First-principles data

DD-PBE0 on HSE06 geometries run on rutile TiO2, F_O-Al_Ti pair, charge -1, spin 1/2, about C1 symmetry, nucleus: Ti with 6 O at 1.92 to 2.00 Å, 3.57 Å from the atom with the most spin, mean of 2 alike (remark: not checked against measurements) finished: ⁴⁷Ti quadrupolar coupling constant = -13.0 MHz